Computed values

crystal, space group, method, magnetization M [μB per atom]
orthorhombic GaRuO₄ (gallium ruthenium oxide), Cmmm, r2SCAN, 0.00
cubic PaC (protactinium carbide), Fm3̄m, r2SCAN, 0.00
cubic AlN (aluminum nitride), F4̄3m, r2SCAN, 0.00
triclinic Cd₂Te₃O₈, P1, r2SCAN, 0.00
orthorhombic Pb₂Al₂O₅ (lead aluminum oxide), Pbcn, HSE06, 0.00
trigonal Li₄CuZn₂Ge₂C₆, P3̄m1, r2SCAN, 0.00
tetragonal K-Ru-Sn compound K₄RuSn₄, P4/mcc, r2SCAN, 0.00
Na4Ag3Al10Si4, Cmmm, r2SCAN, 0.00
tetragonal Rb₂ZnSnSe₄ (rubidium zinc tin selenide), I4̄2m, r2SCAN, 0.00
OsGaAl, P3112, HSEsol, 0.00
alpha-SnO, -, PBEsol, 0.00
NbVO5, P4/nmm, r2SCAN, 0.00
VIrGe, F-43m, r2SCAN, 0.00
cubic ScHO, F4̄3m, r2SCAN, 0.00
Cr₂AlB₂ MAB phase, -, PBEsol, 0.00
Ga6N5, P3m1, r2SCAN, 0.00